| Formula | Symmetry | Case | Theory | Remark | Result |
|---|---|---|---|---|---|
| monoclinic hafnium oxide | - | Ir in an interstitial position, charge +2, spin 1/2, about Ci symmetry, nucleus: Hf with 7 O at 2.04 to 2.23 Å, 7.03 Å from the atom with the most spin, mean of 2 alike | r2SCAN on HSE06 geometries | - | spin-up minus spin-down electron count in the atom's Voronoi cell 0.000 electrons |
| hydroxylated wurtzite ZnO(0001), with 5.6 bridging OH per nm² | - | Sn atom (in C4H13N2OSn; bonded to 2 N and O, and to 2 O of the surface) of the adsorbed product of the step O-Sn(NMe2)3* + H2O → O-Sn(NMe2)2(OH)* + HNMe2 (earlier: Sn(NMe2)4 binds at O-H and loses NMe2 as HNMe2), coverage 0.92 per nm² | r2SCAN ΔSCF on r2SCAN+rVV10 geometries | its lab check passed, but had no case like this; the slab has an unscreened polarization field; the slab's own field lowers the top's lines by roughly 0.2 eV against the substrate's; its calibration, in a metal, may not carry over; the product may have lower forms | binding energy Eb of the tin 3d5/2 level with respect to the vacuum level of the surface without adsorbates (calibrated to one measured line) 489.29 eV |
| monolayer SnSSe on monolayer ZrS2, Se-Sn-S from the bottom, in AbC AbC stacking | - | site letters run upward, cations lowercase and anions uppercase, layers constrained to equal in-plane lattice constants | optB86b-vdW | not checked against measurements | electrostatic potential jump from the vacuum below to the vacuum above -298.9 mV; rigid-layer shear mode frequency 17.2 1/cm; interlayer breathing mode of rigid layers 35.3 1/cm |
| gaseous Co(acac)3 | - | name: tris(acetylacetonato)cobalt | binary-encounter-Bethe (BEB) theory on G0W0 levels//ωB97X-D3(BJ) | not checked against measurements | peak total electron-impact ionisation cross-section 52.7 Å²; electron energy at the peak of the ionisation cross section 82 eV |
| amorphous In-Ga-Zn oxide (In:Ga:Zn = 5:1:3) | - | Zn atom (neighbours O at 1.90, 2.00 and 2.05 Å; H at 1.62 Å; nearest metal In at 2.75 Å; 1.62 Å from the defect) at an O vacancy holding one H (charge -1; as H on metal; the missing O was bonded to 3 In and 1 Zn; nearest metals In at 2.0 Å, In at 2.0 Å, Zn at 2.3 Å, In at 2.5 Å and In at 3.7 Å) | HSE06 ΔSCF on r2SCAN geometries | not checked against measurements; a learned potential made the glass; it may ionize in a larger cell; metals trap two of the electrons, and in HSE06 such forms are almost never as stable as charge +1; without the cell's charged background, about 0.2 eV higher per unit of positive charge | Zn 2p XPS binding energy shift vs. the mean over Zn atoms in the defect-free film -0.57 eV |
| rutile TiO2 with 1 Ti replaced by Pb and 2 interstitial hydrogen in a supercell of 16 formula units | - | stress-free P1 structure, lowest-energy arrangement identified | DD-PBE0 on r2SCAN+rVV10 geometries | not checked against measurements; the rutile cell can't hold a distortion that may lower it | computed bandgap 1.80 eV |
| zinc-blende GaAs | F-43m | Ga on As's site next to N on As's site, charge -1, spin 1/2, about C1 symmetry, nucleus: As with 4 Ga at 2.44 to 2.59 Å, 3.81 Å from the atom with the most spin | hybrid DFT (HSE06) | the isotropic part lacks core polarization; in a test radical the isotropic part was over 25% off the all-electron value | ⁷⁵As isotropic hyperfine coupling constant a_iso 64.7 MHz; axial hyperfine interaction parameter b for ⁷⁵As (where A∥ = a + 2b) 15.0 MHz |
| monoclinic zirconia | - | vanadium substitutional on Zr, charge -2, spin 3/2, about C1 symmetry, nucleus: O with 3 Zr at 2.08 to 2.15 Å, 2.71 Å from the atom with the most spin | hybrid DFT (HSE06) | - | isotropic ¹⁷O HFCC -6.86 MHz; A_dip(¹⁷O) (A∥ = A_iso + 2A_dip) -1.01 MHz; nuclear quadrupole coupling constant of ¹⁷O 1.86 MHz; EFG asymmetry parameter η 0.39; spin-up minus spin-down electron count in the atom's Voronoi cell 0.027 electrons; site-projected net spin of s character (PAW sphere) 0.002 electrons |
| Al(CH3CH(CH2)CH3)2Cl adsorbed on Al-terminated D023-ZrAl3(110) | - | - | r2SCAN+rVV10//rev-vdW-DF2 | the same calculation in rev-vdW-DF2 missed its lab check; some starts fell apart, so it may be short-lived | adsorbate binding energy (negative = attractive) -1.77 eV; formation energy referenced to solid Al and gas-phase CH4, HCl and H2 2.85 eV |
| amorphous phase of In-Ga-Zn-O with 2:1:2 cation stoichiometry | - | O atom (bonded to 2 In and 1 Zn; 3.33 Å from the defect) at two interstitial H from a split H2 (charge 0; as one H on metal and a hydroxyl; the metals nearest to either H are Zn at 1.6 Å, In at 2.7 Å, In at 2.8 Å, Zn at 2.8 Å and In at 3.1 Å) | DFT (r2SCAN) | not checked against measurements; a learned potential made the glass; with the core hole its sign may differ | O 1s binding energy shift in the initial-state approximation, relative to the O mean in the pristine film -0.06 eV; change in the atom's initial-state O 1s binding energy on introducing the defect -0.04 eV |
| amorphous In-Ga-Zn oxide (In:Ga:Zn = 1:4:1) | - | O atom (bonded to 1 In and 2 Ga; 2.63 Å from the defect) at an O vacancy holding one H (charge -1; as H on metal; the missing O was bonded to 1 In, 1 Ga and 1 Zn; nearest metals Ga at 1.5 Å, In at 1.8 Å, Zn at 2.3 Å, In at 3.4 Å and Ga at 3.6 Å) | LAK on r2SCAN geometries | such values missed their lab check; a learned potential made the glass; metals trap two of the electrons, and in HSE06 such forms are almost never as stable as charge +1 | ¹⁷O quadrupole coupling C_Q (eQV_zz/h) 4.34 MHz |
| V_Si + 2 H near the HfO2/Si(001) interface | - | at a depth of 3.1 Å in Si, measured from interface 1 between its upper (001) face and HfO2 | HISS | one site in one model; includes a wider rearrangement of the stack; its rebonding leaves an atom further out short of a bond; not checked against measurements | passivation reaction energy ΔEr (products minus reactants, H2 molecules as the atom reservoir, EF at mid-gap of Si) -0.88 eV |
| initially bare Pd(111), after adsorbing 7.6 Cl per nm² | - | removal of one surface atom as Pd(g), 0.79 nm² cell | r2SCAN+rVV10 | not checked against measurements; an upper bound; its electronic state is in doubt; r2SCAN+rVV10's magnetism here may be an artefact | ΔE_rem (minimum over sites found, any ligands supplied by the surface) 4.84 eV |
| amorphous In2O3 (a-In2O3) | - | O atom (bonded to 4 In; 1.97 Å from the defect) at interstitial H (charge -1; as a hydroxyl; nearest metals In at 2.6 Å, In at 2.7 Å, In at 2.7 Å, In at 2.7 Å and In at 2.9 Å) | LAK on r2SCAN geometries | such values missed their lab check; a learned potential made the glass; it may ionize in a larger cell; metals trap two of the electrons, and in HSE06 such forms are almost never as stable as charge +1; the sign means little, as η is near 1 | ¹⁷O quadrupole coupling C_Q (eQV_zz/h) -2.61 MHz |
| amorphous phase of In-Ga-Zn-O with 1:3:6 cation stoichiometry | - | O atom (neighbours Zn at 1.92 Å (which has 4 O), Ga at 1.94 Å (5 O), Zn at 1.96 Å (4 O), Zn at 2.09 Å (4 O)), defect-free, melt-quenched sample 7 | DFT (r2SCAN) | not checked against measurements; a learned potential made the glass | O 1s binding energy shift in the initial-state approximation, relative to the O mean in the pristine film -0.50 eV |
| anatase TiO2 (I41/amd) with Sn on 1.56% of the Ti sites (4.6×10²⁰ cm⁻³) | - | periodic array of neutral dopants, at the undoped r2SCAN lattice, no spin-orbit coupling | TASK on r2SCAN geometries | the same calculation in HSE06 missed its lab check | computed Eg(doped) − Eg(undoped), taken between host-like band edges 0.029 eV |
| a-InGaO (In:Ga = 1:5) | - | O atom (bonded to 3 Ga; 2.75 Å from the defect) at interstitial H (charge -1; as H on metal; nearest metals Ga at 1.5 Å, Ga at 2.2 Å, Ga at 2.6 Å, Ga at 3.2 Å and Ga at 3.3 Å) | HSE06 on r2SCAN geometries | such values missed their lab check; a learned potential made the glass; usually not the lowest form at this charge | ¹⁷O quadrupole coupling C_Q (eQV_zz/h) 2.99 MHz |
| H3PO4-mediated Si–O bond hydrolysis in Si(OSiH3)2F–OSiH3 (SiO2 cluster model) in water | - | with 3 extra explicit water molecules and 1 M etchant, via an associative route | ωB97M-V/SMD//B3LYP-D4 | this method missed its lab check; the change with temperature is unreliable | base-10 logarithm of the per-bond Eyring rate in s⁻¹ at 80 °C and an etchant concentration of 1 mol L⁻¹ 1.8; base-10 logarithm of the per-bond Eyring rate in s⁻¹ at 160 °C and an etchant concentration of 1 mol L⁻¹ 1.6 |
| 7-cation-layer free-standing (0001) slab of hexagonal wurtzite GaN (P63mc) | - | 2×2 cell, 3 OH⁻ on the positive face and 3 H⁺ on the negative face, 1 Y substituting Ga per 35 Å² cell, dopants in the outermost cation layer of the negative face | LDA on r2SCAN+rVV10 geometries | the same calculation in r2SCAN+rVV10 missed its lab check | ΔE_seg of Y from the middle of the slab (favorable if < 0) -0.046 eV per Y |
| V_In near the interface of coherently strained In0.5Ga0.5As on InP(001) | - | 3.7 Å from interface 1 on the InP side, site with 4 P neighbors | TASK | one site in one model; a metastable level in HSE06; the same calculation in HSE06 missed its lab check | (-2/-3) charge transition level above the VBM of In0.5Ga0.5As 0.41 eV |
| monoclinic ZrO2(010) sandwiched between TiN(001) electrodes with an excess of 5.5 O atoms/nm² | - | Ti atom (bonded to 2 O at 1.92 to 2.06 Å, 4 N at 2.01 to 2.64 Å and 1 C at 2.08 Å; bonded to the added C; 0.4 Å outside the electrode's outer plane) at C on N's site (in the electrode's outer plane) in a stack | DFT (r2SCAN) | one small model of the interface | titanium net charge from Bader partitioning of the ground-state density 2.04 e |
| Mo(CH2CHCHCH2)3 on the (110) surface of molybdenum precovered with 9.1 CO species per nm² | - | 1.75 nm² surface supercell | optB88-vdW//rev-vdW-DF2 | the same calculation in rev-vdW-DF2 missed its lab check on clean surfaces; the program warned about an electronic state; includes a transfer of charge that depends on the cell, and is probably overstated | adsorbate binding energy (negative = attractive) -1.34 eV |
| Si (silicon) | Fd-3m, #227 | substitutional Nb on the Si site at the 30° Shockley partial dislocation, Burgers vector 1/6⟨112⟩, line along ⟨110⟩, glide plane (111), core structure: glide set, with its core atoms paired along the line, one defect per 15.4 Å of line | DFT (r2SCAN) | this method missed its lab check | defect–dislocation binding energy for q = 0, positive for attraction 1.27 eV; defect–dislocation binding energy for q = +1, positive for attraction 1.37 eV; defect–dislocation binding energy for q = -1, positive for attraction 0.94 eV |
| SiO2 on the (0001) and (000-1) surfaces of 4H-SiC | - | C atom (bonded to 3 Si at 1.77 to 1.78 Å; 2.1 Å from the defect's centre; 5.7 Å into the 4H-SiC from the interface at the C face (000-1) of 4H-SiC) (the higher in binding energy of 2 such) at a Si vacancy (charge -3; spin moment 1 μB; 6.4 Å into the 4H-SiC from the interface at the C face (000-1) of 4H-SiC) in a stack | PBEsol ΔSCF on HSE06 geometries | atoms' shifts narrowly missed their lab check; one small model of the interface; the mean of any spin-split line | C 1s BE shift (reference: mean peak position inside defect-free 4H-SiC) -2.82 eV |
| GaSb (gallium antimonide) | F-43m, #216 | under [110] uniaxial tensile stress | DFT (r2SCAN) | - | volume strain εV in tension at ε = 25% 6.4 %; volume strain εV in tension at ε = 27.5% 4.8 % |
| the gas-phase ion-pair formation e⁻ + TeCl(SMe) → TeCl⁻ + SMe⁺ (rearranged) + e⁻ | - | - | B2GP-PLYP-D3(BJ)//ωB97X-D3(BJ) | not checked against measurements | thermochemical threshold Eth(0 K) 7.84 eV |
| NbAl3 (niobium trialuminide) | I4/mmm, #139 | D022, uniaxial [100] tension under a fixed hydrostatic pressure of 4 GPa, all other stress components relaxed, stress and strain taken as increments from the hydrostatic state | DFT (r2SCAN) | past the first instability in r2SCAN | true axial stress σt under 15% tensile strain 26.6 GPa; true axial stress σt under 16.2% tensile strain 26.4 GPa; true axial stress σt under 17.5% tensile strain 20.1 GPa |
| Ti2AlN | P6_3/mmc, #194 | MAX phase, (10-10)[-12-10] shear, other stresses relaxed | DFT (r2SCAN) | - | bond length d of the most stretched Al–Al pair at a shear strain of 17.5% 3.267 Å; bond length d of the most stretched Al–Al pair at a shear strain of 21% 3.334 Å; bond length d of the most stretched Al–Al pair at a shear strain of 24.5% 3.400 Å; bond length d of the most stretched Al–Al pair at a shear strain of 26.2% 3.432 Å; bond length d of the most stretched Al–Al pair at a shear strain of 28% 3.463 Å |
| amorphous SiO2 of ordinary density, built by bond switching | - | reaction Si-O + HBr → Si-Br + H-O of one molecule with one Si-O bond, at one 1.63 Å bond picked for a low product, with the attacked Si bonded to 4 O, and the leaving O to 2 Si at an angle of 133° to the bond | PBE0-D3(BJ) on r2SCAN+rVV10 geometries | the same calculation in r2SCAN+rVV10 missed its lab check on reaction energies; the glass is a bond-switching model | energy of the product minus that of the free molecule plus the empty glass -0.20 eV |
| Si-O bond-breaking step in wet etching of low-k SiCOH (modeled by the Si(CH3)2(OH)-OSi(OH)3 cluster) by aqueous HF2⁻ | - | with 3 extra explicit water molecules and 1 M etchant, via an associative route | ωB97M-V/C-PCM//B3LYP-D4 | this method missed its lab check | G(reactant complex) − G(separated reactants) at 25 °C -2.9 kJ/mol; first transition-state free energy referenced to the reactants at infinite separation (silicon–fluorine bond formation, 25 °C) 60.9 kJ/mol; ΔG(separated reactants → intermediate adduct) at 25 °C 48.6 kJ/mol; Gibbs free energy of the product complex relative to the separated reactants at 25 °C 7.3 kJ/mol |
| a-InZnO (In:Zn = 2:1) | - | O atom (neighbours Zn at 1.99 Å (which has 4 O), In at 2.10 Å (5 O), In at 2.15 Å (5 O)), quenched structure 1, no defects, broadening of 1 eV, energy axis shifted so the ZnO peak matches experiment | LAK with a full core hole on r2SCAN geometries | not checked against measurements; a learned potential made the glass | O K-edge XAS peak cross-section (1st of 4 peaks) 0.83 Mb; peak absorption cross section at the oxygen K edge (2nd peak out of 4) 0.77 Mb; O K-edge XAS peak height (absolute cross section, 3rd of 4 peaks) 0.57 Mb; O K-edge absorption cross section at the 4th of 4 peaks 0.39 Mb |
| prereaction complex for the ligand exchange Pt(CH2CHCH2)2(g) + Ga(CH3)3(g) → Pt(CH2CHCH2)(CH3)(g) + Ga(CH2CHCH2)(CH3)2(g) | - | spin singlet | ωB97X-D3(BJ) | - | distance between the Pt and C atoms whose bond is broken in the reaction 2.13 Å; Pt-C Mayer bond order (bond broken by the reaction) 1.79; distance between the Ga and C atoms whose bond is broken in the reaction 1.99 Å; Ga-C Mayer bond order (bond broken by the reaction) 1.01; r_Pt–C (bond formed during the reaction) 3.26 Å; Mayer bond order (MBO) of the Pt–C bond created during the reaction 0.04 |